Calculations on cubic Rb₃W in Fm3̄m, no. 225 with PBEsol (remark: doubtful: the cell and its end members may not have kept one structure) yield a ΔH_mix from the Im3̄m end members Rb and W of 2087 meV per atom.